When orthorhombic WMg3N4 (010) (space group Pmn21) (top layer Mg2N2, then MgWN, from the bulk band edges) is calculated with HSE06, the VBM depth below vacuum is 5.62 eV.